Calculated properties

With r2SCAN, we obtain for tetragonal LaB2C2 [P4/mbm] a net moment of 0.00 μB/atom.